DFT results

With r2SCAN, we obtain for slip by 1/3[-12-10] on the (10-10) plane in SiC in P63mc, hexagonal (slip between the closely spaced atomic planes, d = 0.89 Å) (remark: not checked against measurements) a γ_us (normal and lateral relaxation) of 3872 mJ/m² and a position of the unstable stacking fault as a fraction of the slip vector (normal and lateral relaxation) of 0.5.
With RPBE//r2SCAN+rVV10, we obtain for the reaction NH2* + H* → NH3(g) (recombinative desorption) at two neighbouring top atoms (Ga-NH2 and Ga-H) on biaxially strained (−3.0%) GaN(0001) with H termination outside the reaction site (3/4 ML H, 0.99 nm² supercell) (remark: not checked against measurements; the surface rearranged as it relaxed) a reaction energy including product desorption of 2.13 eV, an energy of reaction to the adsorbed products (desorption not included) of 1.06 eV and a product desorption energy of 1.06 eV.
With LAK on r2SCAN geometries, we obtain for a Zn atom (bonded to 4 O; 2.88 Å from the defect) at interstitial H (charge -1; as H on metal; nearest metals Ga at 1.6 Å, Zn at 1.8 Å, Zn at 2.9 Å, Zn at 3.2 Å and Zn at 3.3 Å) in InGaZnO4 in the amorphous phase (remark: such values missed their lab check; a learned potential made the glass; the structure isn't a minimum in HSE06; usually not the lowest form at this charge) a ⁶⁷Zn quadrupole coupling constant (C_Q) of -31.9 MHz.
With PBEsol on rescaled r2SCAN geometries, we obtain for an unsupported Ø 0.61 nm nanowire with [110] axial orientation, made of ZrN in Fm-3m, cubic (8 atoms per unit cell, composition Zr4N4) (remark: this method missed its lab check on elements' work functions; counted from a Fermi level inside its gap) a Φ of 3.27 eV.
With B2GP-PLYP-D3(BJ)//ωB97X-D3(BJ), we obtain for F atom elimination from AsHF2 upon gas-phase electron capture to leave the AsHF⁻ anion (remark: not checked against measurements) a thermodynamic threshold energy at 0 K of 3.45 eV.
Calculations on the reaction C4H10O3P* + H2O → BuPO3H2 + OH* at a full inhibitor layer of butylphosphonic acid (bound by BuPO3H2 + OH* → PC4H10O3* + H2O; 3.3 per nm²) on OH-terminated amorphous HfO2 (6.7 OH nm⁻²) (A = 1.19 nm² per cell) with r2SCAN+rVV10 (remark: this method missed its lab check on layers' densities and losses; includes a rearrangement of the surface; one patch of a glass that a learned potential made; the saddle may be that of another motion) yield an E_TS − E_IS, with the adsorbed state as initial state (IS) of 0.91 eV.
Calculations on Hf0.5Zr0.5O2 + 12.5 at.% C (cation basis), orthorhombic Pbca, antipolar (cell and ions relaxed to zero stress, single Hf14Zr14C4O64 SQS cell) with r2SCAN+rVV10 yield an effective coordination number of O of 2.8 and an average bond length of O of 1.959 angstrom.
With RPBE//rev-vdW-DF2, we obtain for the elementary step Rh(CH2CHCH2)3* → Rh(CH2CHCH2)2* + CH2CHCH2* on RhAl(110) with mixed Al/Rh termination (remark: only an estimate, as no saddle converged) a TS energy vs. gas-phase reactant of 1.27 eV.
Calculations on the ligand transfer F* + Si(CH3)3(NMe2) → NMe2* + SiF(CH3)3, which hands NMe2 to a top Zn atom (originally bonded to 4 F and 1 O) on fluorinated (10-10)-oriented wurtzite ZnO, fluorine areal density 11.9×10¹⁴ cm⁻² (surface area of 1.34 nm² per cell) with rev-vdW-DF2//r2SCAN+rVV10 (remark: not checked against measurements; includes a rearrangement after desorption; its electronic state is in doubt; the path was followed in a higher electronic state; the surface is metastable, as it has a lower form) yield an E_des of the gaseous product of -0.47 eV.
Calculations on S on Cu's site in CuAl2 in I4/mcm with r2SCAN yield a point-defect relaxation volume from a 192-site supercell calculation of 10.4 Å3, a minimum interatomic distance between the defect atom and Al of 2.39 angstrom and a Δr(S), displacement of the defect atom from the site centre of 0.58 angstrom.
Calculations on dissociative electron ionisation of an isolated RhO(OH)2 molecule into RhO(OH)⁺, neutral OH and 2 outgoing electrons with B2GP-PLYP-D3(BJ)//ωB97X-D3(BJ) (remark: not checked against measurements; spin-contaminated) yield a thermodynamic threshold energy at 0 K of 12.75 eV.
With HSE06 ΔSCF on r2SCAN+rVV10 geometries, we obtain for a C atom (in C4H12N, which has no bond to the surface; bonded to 3 H and C; 2.6 Å above the adsorbate-free surface's top heavy atom) of reacted HNEt2 (turned into C4H12N (with H from the slab, with no bond to the surface)) on amorphous SiO2 with a surface OH density of 4.1 nm⁻² (surface concentration Γ = 0.69 nm⁻²) (remark: not checked against measurements; one small patch, and a learned potential made the glass; the surface is metastable, as it has a lower form; other products may be lower) a core-level C 1s binding-energy shift (relative to C bonded to 3 H and C in gaseous HNEt2) of 0.79 eV.